Computed values

## monoclinic VZn5 (P2/m, No. 10), lattice fixed to that of ZrZn5
PBEsol results
remark: without LO-TO splitting
highest optical phonon frequency at Γ: 207 cm^-1

## Si (Ia-3), +1.5% uniaxial strain along [001]
MACE-MPA-0 (machine-learned potential) results
remark: without LO-TO splitting
highest optical phonon frequency at Γ: 317 cm^-1
observed: unstrained Si (Fd-3m): highest zone-centre phonon 523 cm⁻¹ (298 K, Raman scattering)

## MoGeP (P4/nmm)
HISS results
density of states within about 0.2 eV of the Fermi energy: 0.620 states/eV per atom
VRH shear modulus G: 57.51 GPa
Hill-averaged Young's modulus: 157.3 GPa
C11: 218.2 GPa
C12: 174.2 GPa
C13: 175.8 GPa

## rhombohedral PdSnTe2 (R-3m, No. 166)
r2SCAN results
basal-plane resistivity scaling figure of merit (ρ_0λ): 10.78 10⁻¹⁶ Ω m²
ρλ product along [001]: 9.569 10⁻¹⁶ Ω m²